DFT results

- NaLiHfTeO6 in R3: WC mean electron mass 0.61 electron masses
- selenium trioxide (SeO$_{3}$) in Ama2: DFT (LDA) mean electron mass 0.77 electron masses
- SrLa$_{2}$HfO$_{6}$ in R$\bar{3}$: DFT (r2SCAN) mean electron mass 0.60 electron masses
- C$_{8}$H$_{20}$Cl$_{4}$Se$_{2}$Sn in P2$_{1}$/c, P = 0.5 GPa: HSE06+D3(BJ) mean electron mass 1.74 electron masses
- Ga$_{2}$AlPAs$_{2}$ in P3m1: DFT-PBEsol mean electron mass 0.10 electron masses
- ordered Cd$_{0.5}$Zn$_{0.5}$Te in P$\bar{4}$m2, ε_[110] = +3%, uniaxial: DFT (r2SCAN) mean electron mass 0.10 electron masses
- BaSrRhH$_{5}$ in Imm2: EV93 (remark: doubtful) mean electron mass 0.78 electron masses
- Mo$_{4}$SSe$_{3}$Te$_{4}$ in Cm, under +2.4% shear between [010] and [100]: revTPSS mean electron mass 0.62 electron masses
- MgZn$_{4}$STe$_{4}$ in I$\bar{4}$m2: DFT-PBEsol mean electron mass 0.12 electron masses
- anti-K2NiF4-type K$_{4}$OBr$_{2}$, ε_[110] = +1%, uniaxial: vdW-DF-cx mean electron mass 0.40 electron masses
- BaSr$_{5}$O$_{6}$ in C2/m: hybrid DFT (HSE06) (remark: doubtful) mean electron mass 0.50 electron masses
- Al$_{5}$GaP$_{5}$As in Pmm2: hybrid DFT (HSE06) mean electron mass 0.31 electron masses
- ordered W$_{0.75}$Mo$_{0.25}$S$_{2}$ in Imm2, biaxially strained by -1% in the (010) plane: rev-vdW-DF2 (remark: doubtful) mean electron mass 0.54 electron masses
- InGa$_{7}$Se$_{5}$S$_{3}$ in P3m1, biaxially strained by -3% in the (0001) plane: r2SCAN+D3(BJ) mean electron mass 0.66 electron masses
- Mg$_{4}$BiSe$_{2}$Cl in I4/mmm: DFT-PBEsol mean electron mass 0.28 electron masses
- C$_{4}$H$_{5}$BrClN$_{3}$ in P$\bar{1}$, biaxially strained by +1.5% in the (001) plane: r2SCAN+D3(BJ) (remark: doubtful) mean electron mass 3.57 electron masses
- MgMnSe$_{2}$ in P$\bar{4}$m2, biaxially strained by +1% in the (001) plane: DFT-PBEsol mean electron mass 1.95 electron masses
- RbPtO$_{6}$I in P312: DFT (r2SCAN) (remark: doubtful) mean electron mass 1.98 electron masses
- Ca3Ga3Si2SbO14 in P321: mBJ mean electron mass 0.66 electron masses
- TiSnPt$_{2}$S$_{8}$ in C2/m: DFT (r2SCAN) mean electron mass 0.40 electron masses
- C$_{7}$H$_{4}$Br$_{2}$O in P2$_{1}$/m, +3% biaxial (010) strain at constant perpendicular cell length: rVV10 mean electron mass 4.15 electron masses
- hafnium tungstate (HfW$_{2}$O$_{8}$) in P$\bar{3}$m1: DFT (LDA) mean electron mass 0.81 electron masses
- TaOBr3 in Aem2: DFT (r2SCAN) mean electron mass 3.08 electron masses
- C7H9NO2S in P1, at 3 GPa: SCAN+rVV10 mean electron mass 1.71 electron masses